interstitial F in amorphous In-Ga-Zn oxide (In:Ga:Zn = 5:1:3), charge -1, as a fluoride ion, with F bonded to In at 2.14 Å, Zn at 2.21 Å; r²SCAN (remark: a learned potential made the glass); highest harmonic vibrational frequency of the defect atoms (host fixed): 374 cm-1; Bader charge on that F atom: -0.81 e
substitutional chlorine impurity (Cl_O) in an amorphous oxide of In and Zn in the atomic ratio 2:1, charge -1, as a chloride ion, with two electrons trapped near it, with Cl bonded to Zn at 2.35 Å, In at 2.47 Å, In at 2.82 Å; r²SCAN (remark: a learned potential made the glass; in a larger cell the conduction band may take its electrons); highest harmonic vibrational frequency of the defect atoms (host fixed): 264 cm-1; Bader charge on that Cl atom: -0.66 e